r2SCAN on HSE06 geometries gives Sr on the Zr site (Sr_Zr) in baddeleyite (ZrO2) (charge -1, spin 1/2, about C1 symmetry, nucleus: Zr with 7 O at 2.03 to 2.44 Å, 2.04 Å from the atom with the most spin) (remark: this charge is never the stable one; the isotropic part is numerically unsure by about 3 MHz; the isotropic part lacks core polarization; in a test radical the isotropic part was over 25% off the all-electron value) an isotropic component of the ⁹¹Zr hyperfine tensor of 12.5 MHz.